DFT results

Calculations on a vanadium substitutional on C in 4H-carborundum (4H phase, k site of the C sublattice, charge state 0, spin moment 3 μ_B, V relaxed off-center as in a vacancy–interstitial complex) with r2SCAN meta-GGA yield a distance r(V–Si) to the 4th nearest Si (counting atoms neighbouring V or its site before relaxation) of 2.82 angstrom and a V–Si bond-stretching force constant (4th closest Si atom among the neighbours of V and of its original site) of -0.6 eV/Å².